Calculated properties

LAK on r2SCAN geometries predicts that ZnSe (F-43m) with Sb replacing 3.12% of the Se atoms (6.9×10²⁰ cm⁻³) (non-SOC calculation, ordered array of charge-neutral dopants, undoped r2SCAN cell parameters, dopant point group -43m) (remark: not checked against measurements; another form is close in energy, and other methods may prefer it; its carriers are neither clearly free nor bound) has a change in CBM energy due to doping, with the host atom cores as reference of 0.088 eV, an unfolded spectral weight of the conduction band minimum of 97 %, a Sb-projected weight of the conduction-band edge of 1.2 % and an energy of the minority-spin conduction band edge relative to the majority-spin edge of 0.008 eV.
HSE06 on r2SCAN geometries predicts that BP (F-43m) with Cd replacing 1.56% of the B atoms (6.7×10²⁰ cm⁻³) (periodically doped with neutral impurities, r2SCAN cell parameters from before doping, excluding SOC) (remark: not checked against measurements; its carriers are neither clearly free nor bound) has a change in CBM energy due to doping, with the host atom cores as reference of 0.033 eV, an unfolded spectral weight of the conduction band minimum of 96 % and a Cd-projected weight of the conduction-band edge of 1.1 %.
HSE06 on r2SCAN geometries predicts that InGaZnO4 (R3m) with As on 11.1% of the Zn sites (1.4×10²¹ cm⁻³) (crystal with Ga and Zn in separate layers, periodic array of neutral dopants, at the undoped r2SCAN lattice, site symmetry 1, no spin-orbit coupling) (remark: not checked against measurements; another form is close in energy, and other methods may prefer it) has a change in CBM energy due to doping, with the host atom cores as reference of 0.081 eV, an unfolded spectral weight of the conduction band minimum of 82 % and an As-projected weight of the conduction-band edge of 4.9 %.
TASK on r2SCAN geometries predicts that AlP (F-43m) with Cd replacing 1.56% of the Al atoms (3.8×10²⁰ cm⁻³) (periodically doped with neutral impurities, r2SCAN cell parameters from before doping, excluding SOC) (remark: not checked against measurements; its carriers are neither clearly free nor bound) has a change in CBM energy due to doping, with the host atom cores as reference of 0.030 eV, an unfolded spectral weight of the conduction band minimum of 99 % and a Cd-projected weight of the conduction-band edge of 0.7 %.